How well do first-principles methods describe CsCl-type AgF?

Bulk modulus. Calculations give 94 GPa with r²SCAN. Measurements give 110 GPa (8-coordinate, high-pressure phase).